First-principles data

With PBEsol, we obtain for the (100) surface of Cs2PbCl2At2 [I4/mmm] (11.3 Å film) an ionisation energy of 5.3 eV.